Within r2SCAN+rVV10, a surface Si atom (bonded to 4 Ni and Si, and to C of the adsorbate; 0.1 Å above the adsorbate-free surface's top heavy atom) beside intact adsorbed Pt(MeCp)Me3 on bare (010) surface of NiSi (space group Pnma, b < a and b < c) (coverage 0.89 per nm²) (remark: the thin slab distorts; the surface is metastable, as it has a lower form; partly dissociated, with a bond stretched by over 18%; at best metastable, as a reacted form is lower) is found to have a shortest bond length Si-Ni of 2.26 Å, a longest bond length Si-Ni of 2.45 Å, a bond length Si-Si of 2.47 Å and a bond length Si-C (to the adsorbate) of 1.97 Å.
polar orthorhombic (space group No. 29, Pca2_1) HfO2 containing Mo on 12.5% of cation sites and compensating cation-site vacancies on 6.25% of cation sites (stress-free, one quasi-random Hf26Mo4O64 cell) was studied in r²SCAN (remark: the cell is held, and may deform if free), where its mean static permittivity (at fixed strain) equals 28.5, its static permittivity along the long axis a (at fixed strain) equals 21.4, its static permittivity along b (at fixed strain) equals 27.9 and its static permittivity along the polar axis c (at fixed strain) equals 36.2.
Within transition-state theory on optB88-vdW//r2SCAN+rVV10, bis(cyclopentadienyl)dihydridomolybdenum adsorbed on a full inhibitor layer of (dimethylamino)trimethylsilane (bound by SiMe3(NMe2) → SiC5H14N* + ½ H2; 2.0 per nm²) on bare Mo(110) surface (1.54 nm² cell, gas at 10 Pa) (remark: not checked against measurements; it binds more strongly between the inhibitors; rates may be too high at low temperature; with estimated vibrations) is found to have a log10 of the equilibrium fractional coverage by the intact molecule, ignoring reactions (250 °C) of -6.5.
the polar dissociation of an isolated PbOF molecule to PbF⁺ and O⁻ by electron impact was studied in B2GP-PLYP-D3(BJ)//ωB97X-D3(BJ) (remark: not checked against measurements), where its thermochemical threshold energy at 0 K equals 8.76 eV.